First-principles data

Q: What does r²SCAN+rVV10 give for the etch step (*O)2SiF2 + H2O(g) → (*O)SiF2(OH) + *OH (H2O breaking the Si-O back bond; once the site has reacted with 1 HF) on amorphous SiO2 with 4.1 OH per nm² (at a site where one Si atom starts bonded to F at 1.57, F at 1.57, O at 1.61, O at 1.61 Å, 1.45 nm² cell) (remark: one patch of a glass that a learned potential made; one site of one small amorphous model; the surface is metastable, as it has a lower form)?
A: The ΔZPE of activation from the adsorbed state is -0.11 eV, the zero-point correction to the apparent activation barrier, measured from the separated reactants is 0.00 eV, the ZPVE correction to the adsorption energy before reaction is 0.11 eV and the change in zero-point energy from the separated reactants to the product is 0.08 eV.

Task: estimate the r²SCAN+rVV10 result for the etch step (*Si)(*SiH)SiF2 + HF(g) + H2O(g) → (*Si)SiF3 + *SiH2 + H2O(g) (HF breaking the Si-Si chain bond, with H2O as the proton's relay; once the site has reacted with 1 HF) on H/Si(110) at a coverage of one H on every top-layer Si atom (simulation box with 1.25 nm² in-plane area).
Answer: ZPE correction to E_a (adsorbed state → TS) -0.11 eV, ZPE(TS) − ZPE(separated reactants) 0.05 eV, zero-point contribution to the pre-reaction co-adsorption energy of the two molecules 0.16 eV and zero-point correction ΔE_ZPE to the energy of reaction from isolated reactants to isolated products 0.06 eV